{"compound": "Li6Cu4Zn4BeSi5S20", "space_group": "I-4", "system": "point defect Ni_{Cu}", "method": "r²SCAN, against HSE06's band edges", "donor level below the CBM [eV]": 2.60, "acceptor level position above Ev [eV]": 2.73, "distance of the deepest charge transition level from the closer band edge [eV]": 1.00, "E_peak of the acceptor emission [eV]": 2.33, "classical energy barrier to non-radiative capture at the defect [eV]": 4.99}
{"compound": "Ca2SeS", "space_group": "R-3m", "system": "point defect P_{S}", "method": "r²SCAN+rVV10, against HSE06's band edges", "donor level below the CBM [eV]": 3.04, "acceptor transition level of the dopant relative to the valence-band maximum [eV]": 1.08, "distance of the deepest charge transition level from the closer band edge [eV]": 1.08}
{"compound": "Rb2CuSb", "space_group": "Cmcm", "system": "interstitial H", "method": "r²SCAN, against HSE06's band edges", "donor level below the CBM [eV]": 1.10, "acceptor level position above Ev [eV]": 1.04, "distance of the deepest charge transition level from the closer band edge [eV]": 0.70}
{"compound": "Bi6SeO12", "space_group": "R-3", "system": "point defect Pb_{Bi}", "method": "r²SCAN, against HSE06's band edges", "donor level below the CBM [eV]": 1.88, "distance of the deepest charge transition level from the closer band edge [eV]": 1.15, "acceptor level position above Ev [eV]": 1.15, "classical energy barrier to non-radiative capture at the defect [eV]": 0.51, "E_peak of the acceptor emission [eV]": 1.30}
{"compound": "NaCuZnSiS4", "space_group": "I-4", "system": "point defect Ni_{Cu}", "method": "r²SCAN, against HSE06's band edges", "donor level below the CBM [eV]": 2.37, "acceptor level position above Ev [eV]": 2.61, "distance of the deepest charge transition level from the closer band edge [eV]": 0.88, "E_peak of the acceptor emission [eV]": 2.07, "classical energy barrier to non-radiative capture at the defect [eV]": 3.61}